Computed values

Within r2SCAN-D4/SMD//B3LYP-D4, HF cleavage of Si-C in Si(OH)<sub>3</sub>-CH<sub>2</sub>F(aq), a cluster model of a low-κ film as made or after plasma (explicit solvation by 3 further H2O, 1 mol dm⁻³ etchant, by an associative mechanism) (remark: this method missed its lab check; the change with temperature is unreliable) is found to have a log10 of the Eyring rate per bond in s⁻¹ (80 °C, 1 mol/L of etchant) of -8.3. hexafluorobutadiene (C4F6) adsorbate on a pristine Cu(100) surface (0.99 intact molecules per nm²) was studied in r2SCAN+rVV10, where its net Bader charge on the adsorbate equals -0.95 e and its work function change on adsorption equals 0.57 eV. A C atom (in C12H33HfN4; bonded to 3 H and N; C-N 1.48 Å) of reacted Hf(NEtMe)4 (turned into C12H33HfN4 (with H from the slab, on O)) on β-Si3N4(0001) with 6.0 OH and 6.0 NH per nm² (coverage 0.67 per nm²) was studied in HSE06 ΔSCF on r2SCAN+rVV10 geometries (remark: not checked against measurements; the surface is metastable, as it has a lower form; other products may be lower), where its core-level C 1s binding-energy shift (relative to C bonded to 3 H and N in gaseous Hf(NEtMe)4, a mean over 4 such atoms) equals 0.92 eV. A F dopant on an O site adjacent to a Ca dopant on a Hf site in baddeleyite-type hafnia (charge 0, spin 1/2, on the O site with 3 Hf at a mean 2.08 Å, about C1 symmetry, nucleus: Hf with 7 O at 1.98 to 2.30 Å, 2.12 Å from the atom with the most spin) was studied in HSE06 hybrid DFT (remark: this charge is never the stable one; the isotropic part lacks core polarization), where its isotropic ¹⁷⁷Hf hyperfine coupling a equals -23.6 MHz and its axial ¹⁷⁷Hf hyperfine coupling b (A∥ = a + 2b) equals 1.78 MHz.